Relaxed structures from a DFT study of Ru(PF3)5 adsorbed on Ru(0001) precovered with 1.9 PF3 per nm²

They can include metastable forms and reference structures, such as a clean host or a free molecule. Learned potentials proposed many of the starting structures, and made any amorphous part.

A slab (F24P8Ru101), relaxed in rev-vdW-DF2 with the first 50 atoms held:
133
Lattice="13.5531 0 0 -6.7765 11.7373 0 0 0 27.5" pbc="T T F"
Ru 0 1.565 6
Ru 2.711 1.565 6
Ru 5.421 1.565 6
Ru 8.132 1.565 6
Ru 10.842 1.565 6
Ru -1.355 3.912 6
Ru 1.355 3.912 6
Ru 4.066 3.912 6
Ru 6.777 3.912 6
Ru 9.487 3.912 6
Ru -2.711 6.26 6
Ru 0 6.26 6
Ru 2.711 6.26 6
Ru 5.421 6.26 6
Ru 8.132 6.26 6
Ru -4.066 8.607 6
Ru -1.355 8.607 6
Ru 1.355 8.607 6
Ru 4.066 8.607 6
Ru 6.776 8.607 6
Ru -5.421 10.955 6
Ru -2.711 10.955 6
Ru 0 10.955 6
Ru 2.711 10.955 6
Ru 5.421 10.955 6
Ru 1.355 0.782 8.138
Ru 4.066 0.782 8.138
Ru 6.777 0.782 8.138
Ru 9.487 0.782 8.138
Ru 12.198 0.782 8.138
Ru 0 3.13 8.138
Ru 2.711 3.13 8.138
Ru 5.421 3.13 8.138
Ru 8.132 3.13 8.138
Ru 10.843 3.13 8.138
Ru -1.355 5.477 8.138
Ru 1.355 5.477 8.138
Ru 4.066 5.477 8.138
Ru 6.777 5.477 8.138
Ru 9.487 5.477 8.138
Ru -2.711 7.825 8.138
Ru 0 7.825 8.138
Ru 2.711 7.825 8.138
Ru 5.421 7.825 8.138
Ru 8.132 7.825 8.138
Ru -4.066 10.172 8.138
Ru -1.355 10.172 8.138
Ru 1.355 10.172 8.138
Ru 4.066 10.172 8.138
Ru 6.777 10.172 8.138
Ru -0.001 1.565 10.281
Ru 2.715 1.567 10.289
Ru 5.419 1.552 10.269
Ru 8.126 1.569 10.291
Ru 10.842 1.564 10.282
Ru -1.355 3.923 10.265
Ru 1.357 3.903 10.261
Ru 4.053 3.921 10.27
Ru 6.787 3.92 10.269
Ru 9.482 3.903 10.262
Ru -2.707 6.263 10.275
Ru -0.005 6.263 10.275
Ru 2.72 6.262 10.262
Ru 5.42 6.254 10.29
Ru 8.121 6.265 10.262
Ru -4.062 8.604 10.266
Ru -1.358 8.603 10.276
Ru 1.346 8.605 10.267
Ru 4.064 8.61 10.284
Ru 6.774 8.609 10.283
Ru -5.423 10.955 10.282
Ru -2.718 10.963 10.262
Ru 0.007 10.962 10.262
Ru 2.713 10.955 10.282
Ru 5.42 10.955 10.278
Ru 1.352 0.78 12.341
Ru 4.056 0.801 12.339
Ru 6.787 0.803 12.338
Ru 9.489 0.78 12.345
Ru 12.202 0.782 12.339
Ru -0.013 3.116 12.333
Ru 2.725 3.108 12.338
Ru 5.422 3.129 12.334
Ru 8.119 3.114 12.338
Ru 10.855 3.115 12.332
Ru -1.356 5.476 12.335
Ru 4.086 5.471 12.337
Ru 6.753 5.476 12.337
Ru -2.713 7.828 12.335
Ru 0.002 7.824 12.335
Ru 2.712 7.842 12.333
Ru 5.418 7.83 12.344
Ru 8.125 7.842 12.335
Ru -4.085 10.172 12.335
Ru 1.378 10.168 12.334
Ru 4.066 10.173 12.343
Ru 6.778 10.173 12.338
Ru 1.361 5.471 12.455
Ru 9.484 5.475 12.452
Ru -1.353 10.176 12.455
P 1.323 5.413 14.653
P 9.493 5.489 14.651
P -1.332 10.16 14.654
F 1.579 4.052 15.429
F 0.006 5.827 15.434
F -3.363 6.679 15.434
F 5.209 7.766 15.408
F -0.761 8.901 15.432
F 12.024 1.614 15.52
F 10.179 4.305 15.453
F 8.129 5.502 15.461
F 2.331 6.301 15.496
F -2.686 10.289 15.471
F -0.518 11.258 15.461
F 9.803 0.676 15.588
F 7.433 8.65 15.692
F 2.48 9.347 15.817
F -5.629 11.692 15.785
P 6.04 8.636 16.447
P 11.132 0.695 16.455
P 3.137 9.626 17.214
P -6.292 11.46 17.186
Ru 5.201 10.535 17.301
F 10.679 1.838 17.448
F 6.371 7.446 17.433
F 0.686 1.159 17.782
F 2.913 8.219 17.868
F 1.949 10.405 17.877
F -5.102 10.725 17.892
P 5.209 10.528 19.543
F 5.394 9.17 20.329
F 3.933 11.036 20.327
F 6.297 11.372 20.321

A slab (F24P8Ru101), relaxed in rev-vdW-DF2 with the first 50 atoms held:
133
Lattice="13.5531 0 0 -6.7765 11.7373 0 0 0 27.5" pbc="T T F"
Ru 0 1.565 6
Ru 2.711 1.565 6
Ru 5.421 1.565 6
Ru 8.132 1.565 6
Ru 10.842 1.565 6
Ru -1.355 3.912 6
Ru 1.355 3.912 6
Ru 4.066 3.912 6
Ru 6.777 3.912 6
Ru 9.487 3.912 6
Ru -2.711 6.26 6
Ru 0 6.26 6
Ru 2.711 6.26 6
Ru 5.421 6.26 6
Ru 8.132 6.26 6
Ru -4.066 8.607 6
Ru -1.355 8.607 6
Ru 1.355 8.607 6
Ru 4.066 8.607 6
Ru 6.776 8.607 6
Ru -5.421 10.955 6
Ru -2.711 10.955 6
Ru 0 10.955 6
Ru 2.711 10.955 6
Ru 5.421 10.955 6
Ru 1.355 0.782 8.138
Ru 4.066 0.782 8.138
Ru 6.777 0.782 8.138
Ru 9.487 0.782 8.138
Ru 12.198 0.782 8.138
Ru 0 3.13 8.138
Ru 2.711 3.13 8.138
Ru 5.421 3.13 8.138
Ru 8.132 3.13 8.138
Ru 10.843 3.13 8.138
Ru -1.355 5.477 8.138
Ru 1.355 5.477 8.138
Ru 4.066 5.477 8.138
Ru 6.777 5.477 8.138
Ru 9.487 5.477 8.138
Ru -2.711 7.825 8.138
Ru 0 7.825 8.138
Ru 2.711 7.825 8.138
Ru 5.421 7.825 8.138
Ru 8.132 7.825 8.138
Ru -4.066 10.172 8.138
Ru -1.355 10.172 8.138
Ru 1.355 10.172 8.138
Ru 4.066 10.172 8.138
Ru 6.777 10.172 8.138
Ru 0.008 1.561 10.264
Ru 2.7 1.558 10.268
Ru 5.42 1.574 10.264
Ru 8.132 1.557 10.262
Ru 10.833 1.571 10.276
Ru -1.357 3.911 10.289
Ru 1.349 3.923 10.262
Ru 4.072 3.911 10.269
Ru 6.771 3.913 10.269
Ru 9.491 3.917 10.263
Ru -2.712 6.26 10.284
Ru 0 6.263 10.284
Ru 2.705 6.251 10.27
Ru 5.418 6.263 10.295
Ru 8.133 6.253 10.278
Ru -4.071 8.615 10.27
Ru -1.353 8.604 10.277
Ru 1.35 8.61 10.274
Ru 4.071 8.615 10.27
Ru 6.776 8.603 10.262
Ru -5.419 10.96 10.27
Ru -2.713 10.952 10.286
Ru 0 10.956 10.281
Ru 2.71 10.953 10.291
Ru 5.414 10.955 10.261
Ru 1.354 0.782 12.336
Ru 4.079 0.769 12.332
Ru 6.762 0.766 12.333
Ru 9.495 0.763 12.338
Ru 12.184 0.803 12.332
Ru -0.02 3.126 12.334
Ru 5.42 3.132 12.334
Ru 10.866 3.125 12.336
Ru -1.358 5.481 12.344
Ru 1.345 5.495 12.337
Ru 4.074 5.498 12.335
Ru 6.767 5.493 12.34
Ru 9.499 5.495 12.338
Ru -2.712 7.829 12.34
Ru -0.001 7.829 12.342
Ru 2.717 7.825 12.335
Ru 5.413 7.804 12.336
Ru 8.142 7.8 12.335
Ru -4.045 10.17 12.339
Ru -1.355 10.173 12.336
Ru 1.356 10.165 12.343
Ru 4.043 10.177 12.337
Ru 2.708 3.129 12.453
Ru 8.135 3.126 12.457
Ru 6.773 10.171 12.454
P 2.712 3.108 14.653
P 8.105 3.091 14.655
P 6.75 10.198 14.651
F 8.655 1.83 15.445
F 3.323 1.87 15.432
F 6.726 3.211 15.431
F 5.372 10.197 15.438
F -6.136 11.401 15.44
F 1.345 3.184 15.453
F 3.471 4.238 15.463
F 8.887 4.192 15.488
F 7.437 9.029 15.475
F -1.003 5.583 15.605
F 1.195 6.575 15.591
F -1.011 11.322 15.617
F -3.195 10.304 15.663
F -3.659 7.206 15.826
F 1.684 9.702 15.76
P -0.11 6.549 16.491
P -1.867 10.347 16.526
P -3.016 7.495 17.226
P 1.068 9.404 17.172
Ru -0.969 8.448 17.323
F 0.395 5.444 17.503
F -2.356 11.442 17.554
F 2.293 8.654 17.803
F 1.278 10.817 17.818
F -3.21 6.08 17.871
F -4.22 8.244 17.893
P -0.919 8.448 19.564
F 0.226 7.664 20.32
F -0.768 9.815 20.343
F -2.148 7.871 20.375

A slab (F24P8Ru101), relaxed in rev-vdW-DF2 with the first 50 atoms held:
133
Lattice="13.5531 0 0 -6.7765 11.7373 0 0 0 27.5" pbc="T T F"
Ru 0 1.565 6
Ru 2.711 1.565 6
Ru 5.421 1.565 6
Ru 8.132 1.565 6
Ru 10.842 1.565 6
Ru -1.355 3.912 6
Ru 1.355 3.912 6
Ru 4.066 3.912 6
Ru 6.777 3.912 6
Ru 9.487 3.912 6
Ru -2.711 6.26 6
Ru 0 6.26 6
Ru 2.711 6.26 6
Ru 5.421 6.26 6
Ru 8.132 6.26 6
Ru -4.066 8.607 6
Ru -1.355 8.607 6
Ru 1.355 8.607 6
Ru 4.066 8.607 6
Ru 6.776 8.607 6
Ru -5.421 10.955 6
Ru -2.711 10.955 6
Ru 0 10.955 6
Ru 2.711 10.955 6
Ru 5.421 10.955 6
Ru 1.355 0.782 8.138
Ru 4.066 0.782 8.138
Ru 6.777 0.782 8.138
Ru 9.487 0.782 8.138
Ru 12.198 0.782 8.138
Ru 0 3.13 8.138
Ru 2.711 3.13 8.138
Ru 5.421 3.13 8.138
Ru 8.132 3.13 8.138
Ru 10.843 3.13 8.138
Ru -1.355 5.477 8.138
Ru 1.355 5.477 8.138
Ru 4.066 5.477 8.138
Ru 6.777 5.477 8.138
Ru 9.487 5.477 8.138
Ru -2.711 7.825 8.138
Ru 0 7.825 8.138
Ru 2.711 7.825 8.138
Ru 5.421 7.825 8.138
Ru 8.132 7.825 8.138
Ru -4.066 10.172 8.138
Ru -1.355 10.172 8.138
Ru 1.355 10.172 8.138
Ru 4.066 10.172 8.138
Ru 6.777 10.172 8.138
Ru -0.001 1.565 10.281
Ru 2.715 1.568 10.289
Ru 5.419 1.553 10.269
Ru 8.126 1.569 10.291
Ru 10.842 1.564 10.282
Ru -1.355 3.923 10.265
Ru 1.356 3.903 10.262
Ru 4.053 3.921 10.27
Ru 6.787 3.92 10.269
Ru 9.482 3.904 10.262
Ru -2.707 6.263 10.275
Ru -0.004 6.263 10.275
Ru 2.72 6.262 10.262
Ru 5.42 6.255 10.29
Ru 8.121 6.265 10.262
Ru -4.062 8.604 10.266
Ru -1.358 8.603 10.276
Ru 1.346 8.605 10.266
Ru 4.064 8.61 10.284
Ru 6.774 8.609 10.282
Ru -5.422 10.956 10.282
Ru -2.718 10.964 10.262
Ru 0.007 10.962 10.262
Ru 2.713 10.955 10.282
Ru 5.42 10.956 10.278
Ru 1.352 0.78 12.342
Ru 4.056 0.802 12.339
Ru 6.787 0.803 12.338
Ru 9.489 0.781 12.345
Ru 12.202 0.782 12.339
Ru -0.013 3.116 12.333
Ru 2.725 3.109 12.338
Ru 5.422 3.129 12.334
Ru 8.119 3.115 12.338
Ru 10.855 3.116 12.332
Ru -1.356 5.476 12.335
Ru 4.086 5.471 12.338
Ru 6.753 5.476 12.337
Ru -2.713 7.828 12.335
Ru 0.002 7.824 12.335
Ru 2.713 7.842 12.333
Ru 5.418 7.83 12.344
Ru 8.125 7.843 12.335
Ru -4.085 10.172 12.334
Ru 1.378 10.168 12.334
Ru 4.066 10.174 12.343
Ru 6.778 10.174 12.338
Ru 1.361 5.472 12.455
Ru 9.484 5.476 12.452
Ru -1.353 10.176 12.455
P 1.322 5.423 14.653
P 9.485 5.502 14.651
P -1.329 10.156 14.654
F 1.648 4.082 15.437
F -0.015 5.773 15.43
F -3.354 6.685 15.43
F 5.237 7.83 15.434
F -0.748 8.899 15.428
F 12.031 1.708 15.535
F 10.149 4.312 15.462
F 8.119 5.542 15.456
F 2.282 6.368 15.493
F -2.683 10.273 15.472
F -0.523 11.258 15.463
F 9.818 0.749 15.59
F 7.458 8.736 15.68
F 1.163 0.055 15.773
F 2.511 9.418 15.818
P 11.144 0.774 16.46
P 6.074 8.717 16.453
P 3.169 9.699 17.213
P -6.269 11.552 17.176
Ru 5.228 10.617 17.299
F 6.429 7.541 17.446
F 10.678 1.905 17.461
F 0.705 1.249 17.776
F 2.952 8.29 17.867
F 1.979 10.472 17.879
F -5.073 10.819 17.873
P 5.237 10.617 19.541
F 5.367 9.254 20.33
F 3.984 11.178 20.324
F 6.359 11.418 20.315

A slab (F24P8Ru101), relaxed in rev-vdW-DF2 with the first 50 atoms held:
133
Lattice="13.5531 0 0 -6.7765 11.7373 0 0 0 27.5" pbc="T T F"
Ru 0 1.565 6
Ru 2.711 1.565 6
Ru 5.421 1.565 6
Ru 8.132 1.565 6
Ru 10.842 1.565 6
Ru -1.355 3.912 6
Ru 1.355 3.912 6
Ru 4.066 3.912 6
Ru 6.777 3.912 6
Ru 9.487 3.912 6
Ru -2.711 6.26 6
Ru 0 6.26 6
Ru 2.711 6.26 6
Ru 5.421 6.26 6
Ru 8.132 6.26 6
Ru -4.066 8.607 6
Ru -1.355 8.607 6
Ru 1.355 8.607 6
Ru 4.066 8.607 6
Ru 6.776 8.607 6
Ru -5.421 10.955 6
Ru -2.711 10.955 6
Ru 0 10.955 6
Ru 2.711 10.955 6
Ru 5.421 10.955 6
Ru 1.355 0.782 8.138
Ru 4.066 0.782 8.138
Ru 6.777 0.782 8.138
Ru 9.487 0.782 8.138
Ru 12.198 0.782 8.138
Ru 0 3.13 8.138
Ru 2.711 3.13 8.138
Ru 5.421 3.13 8.138
Ru 8.132 3.13 8.138
Ru 10.843 3.13 8.138
Ru -1.355 5.477 8.138
Ru 1.355 5.477 8.138
Ru 4.066 5.477 8.138
Ru 6.777 5.477 8.138
Ru 9.487 5.477 8.138
Ru -2.711 7.825 8.138
Ru 0 7.825 8.138
Ru 2.711 7.825 8.138
Ru 5.421 7.825 8.138
Ru 8.132 7.825 8.138
Ru -4.066 10.172 8.138
Ru -1.355 10.172 8.138
Ru 1.355 10.172 8.138
Ru 4.066 10.172 8.138
Ru 6.777 10.172 8.138
Ru 0.008 1.561 10.263
Ru 2.701 1.558 10.268
Ru 5.419 1.575 10.264
Ru 8.133 1.557 10.262
Ru 10.832 1.57 10.276
Ru -1.356 3.91 10.289
Ru 1.349 3.923 10.262
Ru 4.073 3.912 10.269
Ru 6.77 3.912 10.269
Ru 9.491 3.918 10.262
Ru -2.713 6.261 10.284
Ru 0 6.263 10.285
Ru 2.704 6.251 10.271
Ru 5.417 6.263 10.296
Ru 8.134 6.252 10.278
Ru -4.072 8.615 10.27
Ru -1.353 8.605 10.277
Ru 1.35 8.609 10.274
Ru 4.071 8.615 10.271
Ru 6.775 8.603 10.262
Ru -5.419 10.959 10.271
Ru -2.713 10.952 10.286
Ru 0 10.956 10.282
Ru 2.71 10.953 10.29
Ru 5.414 10.956 10.26
Ru 1.353 0.781 12.335
Ru 4.08 0.769 12.333
Ru 6.764 0.769 12.333
Ru 9.495 0.765 12.338
Ru 12.185 0.804 12.331
Ru -0.018 3.124 12.332
Ru 5.422 3.13 12.336
Ru 10.866 3.124 12.334
Ru -1.358 5.482 12.344
Ru 1.346 5.495 12.339
Ru 4.073 5.497 12.336
Ru 6.765 5.493 12.338
Ru 9.496 5.497 12.337
Ru -2.712 7.827 12.339
Ru 0 7.828 12.342
Ru 2.716 7.825 12.337
Ru 5.412 7.806 12.335
Ru 8.142 7.8 12.334
Ru -4.047 10.169 12.34
Ru -1.355 10.173 12.337
Ru 1.356 10.165 12.342
Ru 4.04 10.179 12.337
Ru 2.71 3.127 12.452
Ru 8.136 3.128 12.457
Ru 6.771 10.171 12.453
P 2.724 3.056 14.651
P 8.145 3.145 14.655
P 6.704 10.191 14.65
F 3.396 1.828 15.4
F 7.196 4.139 15.448
F 5.312 10.29 15.408
F 7.765 1.835 15.466
F 1.36 3.046 15.457
F 9.474 3.483 15.454
F 3.435 4.199 15.486
F -1.294 5.297 15.461
F 7.28 8.97 15.482
F -1.21 10.881 15.545
F -6.113 11.339 15.459
F -3.419 9.923 15.585
F 0.932 6.199 15.664
F 1.442 9.272 15.831
F 9.575 6.858 15.856
P -0.435 6.175 16.468
P -2.107 9.959 16.473
P 0.796 8.991 17.232
P -3.322 7.143 17.251
Ru -1.265 8.067 17.337
F -0.057 4.992 17.444
F -2.585 11.101 17.454
F 10.022 5.732 17.901
F -4.513 7.909 17.923
F 1.993 8.225 17.893
F 1.012 10.403 17.878
P -1.272 8.064 19.579
F -1.538 6.714 20.358
F 0.022 8.52 20.367
F -2.322 8.949 20.362

A slab (F24P8Ru101), relaxed in rev-vdW-DF2 with the first 50 atoms held:
133
Lattice="13.5531 0 0 -6.7765 11.7373 0 0 0 27.5" pbc="T T F"
Ru 0 1.565 6
Ru 2.711 1.565 6
Ru 5.421 1.565 6
Ru 8.132 1.565 6
Ru 10.842 1.565 6
Ru -1.355 3.912 6
Ru 1.355 3.912 6
Ru 4.066 3.912 6
Ru 6.777 3.912 6
Ru 9.487 3.912 6
Ru -2.711 6.26 6
Ru 0 6.26 6
Ru 2.711 6.26 6
Ru 5.421 6.26 6
Ru 8.132 6.26 6
Ru -4.066 8.607 6
Ru -1.355 8.607 6
Ru 1.355 8.607 6
Ru 4.066 8.607 6
Ru 6.776 8.607 6
Ru -5.421 10.955 6
Ru -2.711 10.955 6
Ru 0 10.955 6
Ru 2.711 10.955 6
Ru 5.421 10.955 6
Ru 1.355 0.782 8.138
Ru 4.066 0.782 8.138
Ru 6.777 0.782 8.138
Ru 9.487 0.782 8.138
Ru 12.198 0.782 8.138
Ru 0 3.13 8.138
Ru 2.711 3.13 8.138
Ru 5.421 3.13 8.138
Ru 8.132 3.13 8.138
Ru 10.843 3.13 8.138
Ru -1.355 5.477 8.138
Ru 1.355 5.477 8.138
Ru 4.066 5.477 8.138
Ru 6.777 5.477 8.138
Ru 9.487 5.477 8.138
Ru -2.711 7.825 8.138
Ru 0 7.825 8.138
Ru 2.711 7.825 8.138
Ru 5.421 7.825 8.138
Ru 8.132 7.825 8.138
Ru -4.066 10.172 8.138
Ru -1.355 10.172 8.138
Ru 1.355 10.172 8.138
Ru 4.066 10.172 8.138
Ru 6.777 10.172 8.138
Ru -0.001 1.563 10.289
Ru 2.705 1.576 10.264
Ru 5.427 1.564 10.269
Ru 8.125 1.564 10.269
Ru 10.846 1.571 10.263
Ru -1.357 3.912 10.283
Ru 1.356 3.916 10.284
Ru 4.06 3.904 10.272
Ru 6.772 3.916 10.296
Ru 9.49 3.905 10.277
Ru -2.718 6.268 10.269
Ru 0.003 6.257 10.278
Ru 2.705 6.262 10.275
Ru 5.426 6.267 10.272
Ru 8.13 6.255 10.261
Ru -4.064 8.612 10.27
Ru -1.358 8.604 10.285
Ru 1.356 8.608 10.283
Ru 4.066 8.606 10.29
Ru 6.769 8.608 10.261
Ru -2.72 10.947 10.267
Ru 2.713 10.947 10.261
Ru -5.413 10.95 10.263
Ru -0.002 10.965 10.262
Ru 5.412 10.959 10.275
Ru 1.337 0.779 12.334
Ru 6.778 0.785 12.335
Ru 12.223 0.781 12.336
Ru -0.003 3.134 12.343
Ru 2.697 3.144 12.34
Ru 5.43 3.147 12.336
Ru 8.118 3.145 12.338
Ru 10.855 3.148 12.338
Ru -1.358 5.477 12.338
Ru 1.352 5.48 12.344
Ru 4.072 5.479 12.339
Ru 6.768 5.459 12.335
Ru 9.499 5.451 12.334
Ru -2.692 7.821 12.336
Ru -0.001 7.825 12.336
Ru 2.711 7.818 12.344
Ru 5.399 7.832 12.337
Ru -4.069 10.171 12.335
Ru -1.342 10.157 12.331
Ru 1.344 10.158 12.331
Ru 4.074 10.154 12.338
Ru 6.765 10.192 12.331
Ru 4.067 0.778 12.452
Ru 9.491 0.779 12.455
Ru 8.13 7.822 12.454
P 4.125 0.672 14.649
P 9.478 0.779 14.652
P 8.148 7.816 14.653
F 8.871 2.009 15.447
F 8.643 6.536 15.447
F -4.529 8.878 15.443
F -1.943 11.183 15.365
F 1.926 11.379 15.445
F 2.783 0.629 15.488
F 10.836 0.68 15.468
F 4.842 1.814 15.483
F 2.306 3.586 15.514
F 6.804 8.036 15.466
F -0.123 8.59 15.457
F 3.884 5.408 15.589
F -1.71 6.791 15.681
F 2.998 8.375 15.772
F -0.8 3.828 15.874
P 2.705 4.798 16.458
P -0.494 7.428 16.472
P 2.549 7.864 17.186
P -0.309 4.373 17.26
Ru 1.118 6.12 17.325
F 3.619 3.961 17.439
F -1.357 8.321 17.45
F 3.965 7.722 17.842
F 2.118 9.236 17.808
F 0.15 3.015 17.896
F -1.704 4.519 17.961
P 1.135 6.132 19.568
F 2.012 7.199 20.338
F 1.616 4.847 20.352
F -0.215 6.348 20.36
